Computed values

1. hexagonal CuNbSe$_{2}$ in P6$_{3}$mc: DFT-HSE06 computed minimum direct band gap 1.46 eV
2. CsCuO2 in Cmcm: DFT-HSE06 computed minimum direct band gap 3.29 eV